Calculated properties

When Ba2ScSr (P4mm) is calculated with optB88-vdW, the electronic density of states near the Fermi level (within about 0.2 eV) is 1.357 states/eV per atom, the mean magnitude of the group velocity on the Fermi surface is 1.985 10⁵ m/s, the VRH shear modulus G is 8.90 GPa, the aggregate Young's modulus Y (VRH) is 21.90 GPa, the C11 is 25.69 GPa and the C12 is 6.08 GPa.
When BiCdGeP (I212121) is calculated with PET-OMat-S (machine-learned potential), the V/N is 29.1 A^3/atom.
When NiTa (P4/nmm) is calculated with HISS, the electronic density of states near the Fermi level (within about 0.2 eV) is 0.375 states/eV per atom and the mean magnitude of the group velocity on the Fermi surface is 6.094 10⁵ m/s.
We ran r2SCAN-L on AgAuInNi (I-4m2) and found that its V/N is 16.7 A^3/atom.